With rev-vdW-DF2, we obtain for AsO8Sr3V in R3m, no. 160 (remark: doubtful: the cell and its end members may not have kept one structure) a mixing energy relative to Sr3V2O8 and Sr3As2O8 in the R-3m structure of -0.329 meV atom⁻¹. With DD-RSH-CAM, we obtain for Na2Sc2SeTe3 in C2 (on the lattice of Na2Ga2SeTe3) a calculated lowest direct band-gap energy E_dir of 3.549 eV. Calculations on InPd7 in I4/mmm, no. 139 (+3% uniaxial strain along [100]) with PBEsol yield a cell volume per atom of 15 Å^3/atom. Calculations on As2Ga4InSb3 in R3m, no. 160 (-0.75% uniaxial strain along [0001]) with PET-OMat-S (machine-learned potential) (remark: without LO-TO splitting) yield an ω_max(Γ) of 242 cm^-1. Calculations on HLiTe in P21/m, no. 11 with vdW-DF3-opt2 yield a lowest Γ-point phonon frequency excluding acoustic modes (imaginary reported as negative) of -311.3 cm^-1. With r2SCAN, we obtain for CdHf4Rh in P4/mmm, no. 123 a cell volume per atom of 20 Å^3/atom. With PBEsol, we obtain for Mg5Se3Te2 in Imm2, no. 44 a hole effective mass (harmonic mean over directions) of 0.616 m0, a G_Hill of 13.56 GPa, an aggregate Young's modulus Y (VRH) of 36.73 GPa, a νH of 0.355 and a longitudinal sound speed in the polycrystalline material of 4.127 km s⁻¹. With PET-MAD-S 1.6 (machine-learned potential), we obtain for CaSe4W in I41/a, no. 88 an incompressibility of 38 GPa. Calculations on Ag3S2Se2V in Cmm2, no. 35 (on the lattice of Na3VS2Se2) with r2SCAN yield a lowest Γ-point phonon frequency excluding acoustic modes (imaginary reported as negative) of -69.01 cm^-1. Calculations on Y2ZnZr in P4mm, no. 99 (on the lattice of Sc2ZrZn) with r2SCAN yield a ⟨dNN⟩ of 2.927 Å and an Y-site bond distance averaged over the first neighbor shell of 3.259 Å. Calculations on AsCo5 in Cmmm, no. 65 with PBEsol+DMFT yield a long-time d-shell moment in the paramagnet (maximum over sites) of 0.625 Bohr magnetons, a maximum equal-time d-shell moment of 1.552 Bohr magnetons and a mass enhancement m*/m of 1.943. With B3PW91, we obtain for Lu2Se3 in R-3c a calculated Eg of 3.3 eV.